At the PBEsol+SOC level, NbRuFeIn (space group No. 216) shows a DOS near EF (about ±0.2 eV) of 0.280 states/eV per atom and an average band velocity magnitude at EF of 1.934 10⁵ m/s. At the r2SCAN level, LaCu3Al2 (space group No. 191) (lattice fixed to that of LaAg3Al2) shows a DOS near EF (about ±0.2 eV) of 0.516 states/eV per atom. According to r2SCAN, Mo3Pt5 (space group No. 25) (+3.6% strain along the [100] axis, no transverse cell relaxation) has a DOS near EF (about ±0.2 eV) of 0.788 states/eV per atom and a uniaxial stress (tension positive) of 12.16 GPa. At the r2SCAN level, TiZnBi (space group No. 139) shows a DOS near EF (about ±0.2 eV) of 0.569 states/eV per atom. According to r2SCAN, Lu2CuN3 (space group No. 71) has a DOS near EF (about ±0.2 eV) of 0.394 states/eV per atom. At the mBEEF level, Cu2Te (space group Cmcm) (+2% biaxial strain in the (010) plane) shows a DOS near EF (about ±0.2 eV) of 0.397 states/eV per atom. At the LDA level, ZrTi2Mo (space group No. 123) shows a DOS near EF (about ±0.2 eV) of 1.622 states/eV per atom and an average band velocity magnitude at EF of 2.802 10⁵ m/s. According to HSE12, CoS (space group I4/m) has a DOS near EF (about ±0.2 eV) of 0.574 states/eV per atom. At the optB86b-vdW+SOC level, WCrPt2 (space group No. 65) (remark: not the ground state) shows a DOS near EF (about ±0.2 eV) of 0.956 states/eV per atom, a maximum local spin moment of 1.864 μ_B and a maximum absolute m_orb over all atomic sites of 0.019 μ_B. At the optPBE-vdW level, TiPdGeSi (space group Pmn21) (on the lattice of TiNiGeSi) shows a DOS near EF (about ±0.2 eV) of 0.339 states/eV per atom. According to AM05, Ni7Ge (space group No. 25) has a DOS near EF (about ±0.2 eV) of 1.606 states/eV per atom, a spin polarization near EF of -55.21 % and a maximum local spin moment of 0.506 μ_B. At the LDA level, InSbTe2 (space group No. 160) shows a DOS near EF (about ±0.2 eV) of 0.133 states/eV per atom. According to HSE03, BaHgCu2P2 (space group No. 164) has a DOS near EF (about ±0.2 eV) of 0.141 states/eV per atom. According to r2SCAN, Hf4C2GeZn (space group P-6m2) has a DOS near EF (about ±0.2 eV) of 0.375 states/eV per atom. At the PBEsol level, Ti4CoZn3 (space group P4/mmm) shows a DOS near EF (about ±0.2 eV) of 0.745 states/eV per atom, an isotropic shear modulus μ (Hill approximation) of 32.93 GPa, an E_Hill of 91.58 GPa, a c11 of 177.9 GPa, a c12 of 120.1 GPa and a c13 of 129.2 GPa. At the r2SCAN+rVV10 level, LaTeSe2O (space group No. 129) (+0.75% (001) biaxial strain) shows a DOS near EF (about ±0.2 eV) of 0.156 states/eV per atom. According to r2SCAN, Hf4N3 (space group No. 166) (-3% (0001) biaxial strain) has a DOS near EF (about ±0.2 eV) of 0.372 states/eV per atom, a strain-induced change in total energy of 40.64 meV per atom and a mean in-plane stress (negative in compression) of -16.81 GPa. According to r2SCAN, ScTi2BiO6 (space group No. 107) has a DOS near EF (about ±0.2 eV) of 0.175 states/eV per atom, a spin polarization near EF of 80.61 % and a maximum local spin moment of 0.777 μ_B. According to BLYP, MnRu3Co2 (space group Amm2) has a DOS near EF (about ±0.2 eV) of 1.159 states/eV per atom. At the PBEsol level, Ca2SnPbAsP (space group No. 99) shows a DOS near EF (about ±0.2 eV) of 0.230 states/eV per atom. At the LDA (VWN) level, TaAlSi (space group P3112) shows a DOS near EF (about ±0.2 eV) of 0.447 states/eV per atom. According to LDA, CaZn3In (space group No. 107) (+2% (100) biaxial strain) has a DOS near EF (about ±0.2 eV) of 0.441 states/eV per atom. According to TM, IrRh6Cd (space group No. 123) (lattice fixed to that of IrRh6Zn) (remark: doubtful: the average over energy may be far from the value at the Fermi level itself, and can even change the other way) has a DOS near EF (about ±0.2 eV) of 0.979 states/eV per atom. According to LDA (VWN), Ni5CdP (space group No. 123) (lattice fixed to that of Ni5InP) has a DOS near EF (about ±0.2 eV) of 0.806 states/eV per atom. At the mBEEF level, hafnium ditelluride (space group No. 186) (-0.8% (0001) biaxial strain) shows a DOS near EF (about ±0.2 eV) of 0.234 states/eV per atom. At the TASK level, CuCo2Sn2 (space group No. 51) (biaxially strained by +1.6% in the (100) plane, cell otherwise fixed) shows a DOS near EF (about ±0.2 eV) of 0.589 states/eV per atom, a spin polarization near EF of -43.42 % and a maximum local spin moment of 1.138 μ_B. According to r2SCAN+rVV10, Mn3Al (space group No. 194) (lattice fixed to that of Mn3Ga) has a DOS near EF (about ±0.2 eV) of 0.686 states/eV per atom, a spin polarization near EF of -52.76 % and a maximum local spin moment of 3.482 μ_B. According to PBEsol, NiB4 (space group No. 166) has a DOS near EF (about ±0.2 eV) of 0.175 states/eV per atom. According to HSE06, Ni3Cu3Ga2 (space group Pmmm) (+3% biaxial strain in the (010) plane) has a DOS near EF (about ±0.2 eV) of 0.202 states/eV per atom. According to HSEsol, Rh4CuAl5 (space group No. 123) (-2.4% (001) biaxial strain) (remark: doubtful) has a DOS near EF (about ±0.2 eV) of 0.153 states/eV per atom. At the LAK level, V6PdGa (space group No. 200) shows a DOS near EF (about ±0.2 eV) of 1.109 states/eV per atom, a spin polarization near EF of 31.46 % and a maximum local spin moment of 0.321 μ_B. According to PBEsol, HfMnC (space group No. 189) has a DOS near EF (about ±0.2 eV) of 0.513 states/eV per atom.